Calculated properties

1. tetragonal ZrO<sub>2</sub>, (001) plane strained biaxially by +1.2%: CHGNet 0.3.0 (machine-learned potential) lowest optical phonon at the zone centre (negative if imaginary) -124.3 cm⁻¹
2. Y<sub>2</sub>PtZn in P4/mmm, #123, (001) plane strained biaxially by +1%: GGA-PBEsol lowest optical phonon at the zone centre (negative if imaginary) 82.58 cm⁻¹
3. tetragonal SiS2 in I-42d, on the lattice of GeS2: LDA lowest optical phonon at the zone centre (negative if imaginary) 109.3 cm⁻¹, mean electronic relative permittivity 5.503, long-wavelength refractive index (mean over directions) 2.346, birefringence (extraordinary less ordinary index) 0.103
4. In<sub>2</sub>GaAs<sub>2</sub>Sb in P-3m1, #164, (0001) plane strained biaxially by -0.8%: MACE-MPA-0 (machine-learned potential) lowest optical phonon at the zone centre (negative if imaginary) 51.59 cm⁻¹
5. W<sub>2</sub>Se<sub>3</sub>S, 2D sheet: r²SCAN lowest optical phonon at the zone centre (negative if imaginary) 104.6 cm⁻¹
6. CrIr<sub>3</sub> in Pm-3m, #221: GGA-PBEsol lowest optical phonon at the zone centre (negative if imaginary) 125.9 cm⁻¹
7. Mg<sub>2</sub>Cu<sub>3</sub>Zn in R-3m, #166: GGA-PBE lowest optical phonon at the zone centre (negative if imaginary) 88.97 cm⁻¹
8. Ga<sub>3</sub>PAsSb in P3m1, #156, fixed In<sub>3</sub>PAsSb cell: r²SCAN lowest optical phonon at the zone centre (negative if imaginary) 54.68 cm⁻¹
9. hcp Tl: r²SCAN (remark: doubtful: the k-mesh, or the interpolation on it, may be too coarse) lowest optical phonon at the zone centre (negative if imaginary) 30.82 cm⁻¹
10. RuNi<sub>2</sub>Cu in Cmmm, #65: MACE-MPA-0 (machine-learned potential) lowest optical phonon at the zone centre (negative if imaginary) 86.42 cm⁻¹
11. SnSi<sub>2</sub>Ge<sub>3</sub> in I-4m2, #119, (001) plane strained biaxially by +2%: GGA-PBEsol lowest optical phonon at the zone centre (negative if imaginary) 59.88 cm⁻¹
12. Hf<sub>2</sub>TiSiO<sub>8</sub> in I-4m2, #119, applied [110]–[001] shear of +2.4%: GGA-PBEsol lowest optical phonon at the zone centre (negative if imaginary) 111.2 cm⁻¹, mean electronic relative permittivity 4.509, long-wavelength refractive index (mean over directions) 2.123